First-principles data

r2SCAN meta-GGA gives F diffusing interstitially in ruthenium monosilicide (space group Pm-3m, #221) (F surrounded by 1 Si and 2 Ru at the rate-determining saddle point for three-dimensional diffusion) a nearest F–Si separation of 1.71 Å, a nearest F–Ru separation of 2.03 Å, a distance from F to the nearest ideal Si lattice site of 1.35 Å and a F hop length of 0.94 Å.

r2SCAN meta-GGA predicts that F diffusing interstitially in titanium monosilicide (space group Pnma, #62) (F surrounded by 1 Si and 2 Ti at the rate-determining saddle point for three-dimensional diffusion) has a nearest F–Si separation of 1.73 Å, a nearest F–Ti separation of 2.02 Å, a distance from F to the nearest ideal Si lattice site of 1.37 Å and a F hop length of 1.67 Å.

r2SCAN meta-GGA predicts that an interstitial F atom (F_i) in cobalt monosilicide (space group P213, #198) (lowest-energy site, F coordinated by 2 Si and 2 Co) has a nearest F–Si separation of 1.71 Å, a nearest F–Co separation of 1.89 Å and a distance from F to the nearest ideal Si lattice site of 1.19 Å.